Calculated properties

Crystal & Space group & Case & Functional & Remark & Result \\
\hline
inverse Heusler Fe2CoSi & F-43m & - & DFT (r2SCAN) & - & DOS within ~0.2 eV of EF 0.519 states/eV per atom; average electron speed at the Fermi level 3.848 10⁵ m/s; degree of spin polarisation around EF -7.31 %; maximum local spin moment 2.825 μB \\
Zr2NiSi2 & Immm & - & DFT (LDA) & - & DOS within ~0.2 eV of EF 0.714 states/eV per atom \\
Hf₂V₂C₃N & Pmmm, orthorhombic & on the lattice of Hf2Ta2C3N & MS-PBEl & - & DOS within ~0.2 eV of EF 0.393 states/eV per atom \\
TiNb₂Sb & P4₂/mmc, tetragonal & - & r2SCAN+D3(BJ)-ATM+SOC & - & DOS within ~0.2 eV of EF 1.178 states/eV per atom \\
TiRh₂Zn & P4/mmm, tetragonal & - & r2SCAN+rVV10 & - & DOS within ~0.2 eV of EF 0.266 states/eV per atom; average electron speed at the Fermi level 2.831 10⁵ m/s \\
Ag₂CdPbTe₄ & I-42m, tetragonal & - & DFT (PBEsol) & - & DOS within ~0.2 eV of EF 0.274 states/eV per atom; isotropic shear modulus μ (Hill approximation) 10.96 GPa; VRH Young's modulus 30.29 GPa; elastic stiffness constant C11 52.15 GPa; elastic stiffness constant C12 38.53 GPa; elastic stiffness constant C13 38.43 GPa \\
BaIrGeO₆ & P312, trigonal & - & mBEEF & not the ground state & DOS within ~0.2 eV of EF 0.323 states/eV per atom; degree of spin polarisation around EF 60.49 %; maximum local spin moment 1.383 μB \\
MgScZn₂ & Fm-3m, cubic & - & r2SCAN-L & - & DOS within ~0.2 eV of EF 0.357 states/eV per atom; average electron speed at the Fermi level 7.141 10⁵ m/s \\